Simulation summary

Within PET-MAD-S 1.6 (machine-learned potential), Ba2Ga (space group No. 139) is found to have a shear modulus (VRH average) of 8.92 GPa, a VRH-averaged elastic modulus E of 21.52 GPa, an elastic stiffness constant C11 of 43.20 GPa, an elastic stiffness constant C12 of 2.70 GPa, an elastic stiffness constant C13 of 8.10 GPa and an elastic stiffness constant C33 of 9.76 GPa.